Computed values

With r2SCAN, we obtain for GePd2SiSr (space group #129) an electric field gradient (EFG) Vzz at strontium nuclei of 1.92 ×10²¹ V/m², an asymmetry parameter η of the Sr EFG tensor of 0.00, a magnitude of the Sr quadrupole coupling constant of 14.2 MHz, a Sr NQR frequency ν_NQR (highest line) of 2.36 MHz, an electric field gradient (EFG) Vzz at germanium nuclei of -10.8 ×10²¹ V/m² and an asymmetry parameter η of the Ge EFG tensor of 0.00. With r2SCAN, we obtain for WO3 (tungstic oxide) (space group #6) a ΔEf of -2.3 eV per atom. As measured, WO3 (monoclinic, P21/c) has a formation enthalpy of -842.7 kJ/mol, or -2.184 eV/atom (298 K). Calculations on V3Ru2Pt3 (space group Immm) with r2SCAN yield a bulk resistivity times mean free path along the axis where the product is largest of 29.5 ×10⁻¹⁶ Ω m². With r2SCAN, we obtain for FeMn2Ru (space group #139) a largest spin magnetic moment in an atom-centered sphere of 3.43 μB.